DFT results

| Formula | Symmetry | System | Method | Remark | Formation energy [eV] |
|---|---|---|---|---|---|
| La6Al2O (lanthanum aluminum oxide) | Fm-3m | neutral V_O center, 36-atom cell, chemical potentials of the pure elements | HSE06 | doubtful: it includes the strain energy of another functional's geometry | 5.26 |
| Ti2MnPd9 intermetallic | P4/mmm | neutral B_i center, 48-atom cell, chemical potentials of the pure elements | PBEsol | - | -0.31 |
| Hf5N4O6Zr | Cm | neutral V_N center (site 1 of 4), 32-atom cell, chemical potentials of the pure elements | HSE06 | doubtful: it includes the strain energy of another functional's geometry | 4.93 |
| PtNi2CuAl4 | Pmmm | neutral Al-on-Cu antisite, 32-atom cell, from the pure elements | HSE06 | doubtful: it includes the strain energy of another functional's geometry | 0.78 |